Simulation summary

RPBE//rev-vdW-DF2 predicts that the reaction CH2CHCH2* → CH2CHCH* + H* on Rh(211) has an ETS − EIS, with the adsorbed reactant as initial state of 0.85 eV. rev-vdW-DF2 gives surface decomposition of CH3N* to CH3* + N* on the Si termination of TiSi2(111) in the C54 phase (remark: this method missed its lab check) an ETS − EIS, with the adsorbed reactant as initial state of 1.53 eV. rev-vdW-DF2 predicts that the reaction CH2C(CH2)NH2* → CH2C(CH2)NH* + H* on Ni-terminated δ-Ni2Si(100) (axes b < a < c) (remark: this method missed its lab check) has an ETS − EIS, with the adsorbed reactant as initial state of 1.32 eV. r2SCAN+rVV10//rev-vdW-DF2 gives the reaction Ti(NH3)Br* → TiBr* + NH3* on N/Ti-terminated TiN(100) (remark: the same calculation in rev-vdW-DF2 missed its lab check) an ETS − EIS, with the adsorbed reactant as initial state of 0.45 eV. RPBE//rev-vdW-DF2 gives the reaction Mo((CH3)3CN)2(N(CH3)2)2* → Mo((CH3)3CN)(N(CH3)2)2* + (CH3)3CN* on Mo(110) precovered with 2.3 (CH3)3CN per nm² (1.75 nm² cell) (remark: the reactant is unbound in this method, so this means little) an ETS − EIS, with the adsorbed reactant as initial state of 0.91 eV. rev-vdW-DF2 gives I atom transfer from adsorbed CH3I to the Si-terminated NbSi2(10-12) surface, leaving CH3* (remark: this method missed its lab check) an ETS − EIS, with the adsorbed reactant as initial state of 0.63 eV and an ETS relative to the gas-phase reactant of -0.05 eV. rev-vdW-DF2 gives the surface reaction Al(CH3)3Cl_ads → Al(CH3)3_ads + Cl_ads on CoAl(110), Al/Co termination (remark: this method missed its lab check; the barrier may be too low, as DFT didn't follow the whole path) an ETS − EIS, with the adsorbed reactant as initial state of 0.12 eV. RPBE//rev-vdW-DF2 gives the reaction Al(C2H5)(acac)* → Al(acac)* + C2H5* on Al/Rh-terminated RhAl(110) (acac: acetylacetonate) (remark: the top lies below the separated reactants or products) an ETS − EIS, with the adsorbed reactant as initial state of -0.06 eV. optB88-vdW//rev-vdW-DF2 gives the reaction CH2NH* → CH2N* + H* on Si-terminated Mo5Si3(110) (remark: the same calculation in rev-vdW-DF2 missed its lab check) an ETS − EIS, with the adsorbed reactant as initial state of 1.55 eV and an ETS relative to the gas-phase reactant of -0.68 eV. optB88-vdW//rev-vdW-DF2 predicts that the reaction MoO2I* → MoO2* + I* on Si-terminated Mo3Si(110) (remark: the same calculation in rev-vdW-DF2 missed its lab check; the saddle is mainly another motion than the bond's breaking) has an ETS − EIS, with the adsorbed reactant as initial state of 0.43 eV. optB88-vdW//rev-vdW-DF2 gives the surface reaction RuO(OH)_ads → RuO_ads + OH_ads on RuAl(100), Al termination (remark: the same calculation in rev-vdW-DF2 missed its lab check) an ETS − EIS, with the adsorbed reactant as initial state of 0.52 eV. r2SCAN+rVV10//rev-vdW-DF2 gives the surface reaction CHNH2_ads → CHNH_ads + H_ads on single-crystal Ru(10-11) (remark: the same calculation in rev-vdW-DF2 missed its lab check) an ETS − EIS, with the adsorbed reactant as initial state of 0.68 eV. optB88-vdW//rev-vdW-DF2 predicts that the RuO3(OH)* ⟶ RuO4* + H* dissociation on the mixed Ru/Si-terminated (110) facet of RuSi (CsCl type) (remark: the same calculation in rev-vdW-DF2 missed its lab check) has an ETS − EIS, with the adsorbed reactant as initial state of 1.50 eV. RPBE//rev-vdW-DF2 predicts that the adsorbed-state conversion of Hf(NH2)Cl3 into Hf(HCl)(NH)Cl2 on (100)-oriented HfN with hafnium/nitrogen surface termination (remark: the program warned about an electronic state; the top lies below the separated reactants or products) has an ETS − EIS, with the adsorbed reactant as initial state of 2.76 eV. r2SCAN+rVV10//rev-vdW-DF2 predicts that H atom transfer from adsorbed NH3 to the Si-terminated NiSi2(111) surface, leaving NH2* (remark: the same calculation in rev-vdW-DF2 missed its lab check) has an ETS − EIS, with the adsorbed reactant as initial state of 0.94 eV and an ETS relative to the gas-phase reactant of -0.01 eV. rev-vdW-DF2 gives splitting of CCHCHCHCCHO* into co-products CCHCHCHC* and HCO* on the (211) face of iridium (remark: this method missed its lab check) an ETS − EIS, with the adsorbed reactant as initial state of 0.72 eV. optB88-vdW//rev-vdW-DF2 predicts that the reaction BC* → B* + C* on Al-terminated θ-CuAl2(001) (remark: the same calculation in rev-vdW-DF2 missed its lab check; the saddle has no imaginary mode on a rigid slab; the barrier may be too low, as DFT didn't follow the whole path) has an ETS − EIS, with the adsorbed reactant as initial state of 1.84 eV. rev-vdW-DF2 predicts that the surface reaction CHCNCH_ads → CHCNC_ads + H_ads on IrAl(110), Al/Ir termination (remark: this method missed its lab check) has an ETS − EIS, with the adsorbed reactant as initial state of 1.26 eV. RPBE//rev-vdW-DF2 predicts that the dissociation of Al(CH3CH(CH3)O)Cl2* into AlCl2* and CH3CH(CH3)O* on Al-terminated Al3Ti(110) has an ETS − EIS, with the adsorbed reactant as initial state of 0.88 eV and an ETS relative to the gas-phase reactant of -0.59 eV. rev-vdW-DF2 predicts that the fragmentation of adsorbed SiCl2SiCl3 into SiCl3 and SiCl2 adspecies on Si-terminated CoSi2(111) (remark: this method missed its lab check) has an ETS − EIS, with the adsorbed reactant as initial state of 0.52 eV. r2SCAN+rVV10//rev-vdW-DF2 predicts that the reaction AlH3I* → AlH2I* + H* on Al/Sc-terminated Al3Sc(111) (remark: the same calculation in rev-vdW-DF2 missed its lab check; a pose with a barely broken bond is lower; the saddle has no imaginary mode on a rigid slab) has an ETS − EIS, with the adsorbed reactant as initial state of 0.03 eV. r2SCAN+rVV10//rev-vdW-DF2 predicts that the surface reaction CH3CCHCCH2_ads → CH3CCHCCH_ads + H_ads on CoSi(100), Co/Si termination (remark: the same calculation in rev-vdW-DF2 missed its lab check; the slab's lower magnetic state isn't used) has an ETS − EIS, with the adsorbed reactant as initial state of 0.31 eV. r2SCAN+rVV10//rev-vdW-DF2 gives CCNH2(a) → CNH2(a) + C(a) on the cobalt (0001) surface (remark: the same calculation in rev-vdW-DF2 missed its lab check) an ETS − EIS, with the adsorbed reactant as initial state of 1.37 eV. r2SCAN+rVV10//rev-vdW-DF2 gives the decomposition SiCl2CH3* → SiClCH3* + Cl* over Si-terminated IrSi(011), indexed with b < a < c (remark: the same calculation in rev-vdW-DF2 missed its lab check) an ETS − EIS, with the adsorbed reactant as initial state of 0.03 eV.